1. D022 VAl3 (space group I4/mmm, No. 139), (001) biaxial strain, ε = +1%: RPBE average band velocity magnitude at E_F 2.131 10⁵ m/s
2. NiAs-type NiS, uniaxial strain ∥ [1-100]: -2.4%: DFT (LDA) (remark: doubtful) average band velocity magnitude at E_F 3.518 10⁵ m/s
3. B2 PdCu: DFT-PBE average band velocity magnitude at E_F 3.795 10⁵ m/s, G_VRH 46.57 GPa, Hill-averaged Young's modulus 127.3 GPa, single-crystal elastic constant C11 179.4 GPa, single-crystal elastic constant C12 149.4 GPa, single-crystal elastic constant C44 94.74 GPa